Simulation summary

formula	case	theory	remark	result
clean W(110)	reaction Mo(C6H6)2 → Mo(C6H6)* + C6H6* at a full inhibitor layer of butanethiol (bound by BuSH → C4H9S* + ½ H2; 6.1 per nm²), A = 1.48 nm² per cell	r2SCAN+rVV10	not checked against measurements; a structure isn't fully relaxed; from a constrained structure, not a true saddle; the inhibitors move aside, over an unknown barrier	TS energy relative to separated reactants 8.12 eV; change in transition-state energy due to the inhibitor (inhibited − uninhibited, most favorable site on each) 11.82 eV
amorphous HfO2 with 6.7 F per nm²	reaction MoO2Cl2 → MoO2Cl* + Cl*, 1.19 nm² cell	r2SCAN+rVV10	this method missed its lab check on barriers; includes a rearrangement of the surface; one patch of a glass that a learned potential made; the slab has a lower form	activation barrier from the adsorbed state 1.31 eV
amorphous SiO2 with 4.1 OH/nm²	reaction Mo(MeCp)(CO)2(NO) → Mo(MeCp)(CO)(NO)* + CO (Mo(MeCp)(CO)2(NO) = dicarbonyl(methylcyclopentadienyl)(nitrosyl)molybdenum) at a full inhibitor layer of acetic acid (bound by AcOH + OH* → C2H3O2* + H2O; 3.4 per nm²), A = 1.45 nm² per cell	ωB97M-V//r2SCAN+rVV10	not checked against measurements; an unconfirmed saddle; one patch of a glass that a learned potential made; the slab has a lower form	TS energy relative to separated reactants 0.93 eV; activation barrier from the adsorbed state 1.73 eV; change in transition-state energy due to the inhibitor (inhibited − uninhibited, most favorable site on each) 0.43 eV
bare Cu(111)	SiH3(NSi2H6) adsorbed on a full inhibitor layer of butanethiol (bound by BuSH → C4H9S* + ½ H2; 6.1 per nm²), less one molecule per cell,, 1.48 nm² cell	transition-state theory on rev-vdW-DF2//r2SCAN+rVV10	not checked against measurements; with estimated vibrations	log10 of the molecular desorption rate constant in s⁻¹ at 150 °C 12.5
hydroxylated monoclinic ZrO2 (-111) surface, 4.5 bridging OH/nm², with the reaction product of O-H* + MoOCl4 → O-MoOCl3* + HCl	H2 adsorbed, A = 1.33 nm² per cell	HSE06-D3(BJ)//r2SCAN+rVV10	not checked against measurements	adsorption energy for molecular (undissociated) adsorption, negative if favourable -0.20 eV
clean Ru(0001)	reaction AlH3(NMe3) → AlH2(NMe3)* + H* (AlH3(NMe3) = trihydrido(trimethylamine)aluminium) at a full inhibitor layer of (dimethylamino)trimethylsilane (bound by SiMe3(NMe2) → SiC5H14N* + ½ H2; 1.9 per nm²), less one molecule per cell,, A = 1.57 nm² per cell	optB88-vdW//r2SCAN+rVV10	not checked against measurements	final-state energy with products adsorbed, relative to reactants at infinite separation -3.46 eV
clean TiN(100) surface	Mo(CO)6 adsorbed on a full inhibitor layer of iodoethane (bound by EtI → C2H5* + I*; 1.7 per nm²), 1.78 nm² periodic slab, gas held at 10 Pa	transition-state theory on rev-vdW-DF2//r2SCAN+rVV10	not checked against measurements; its electronic state is in doubt; with estimated vibrations	log10(equilibrium coverage) of the molecularly adsorbed species at 250 °C, as a fraction of sites and with reactions neglected -4.6
clean Mo(110)	reaction MoO2Cl2 → MoO2Cl* + Cl* at a full inhibitor layer of 1,3-diisopropylimidazol-2-ylidene (bound by IiPr → C9H15N2* + ½ H2; 2.0 per nm²), less one molecule per cell,, A = 1.54 nm² per cell	r2SCAN+rVV10	not checked against measurements	final-state energy with products adsorbed, relative to reactants at infinite separation -5.32 eV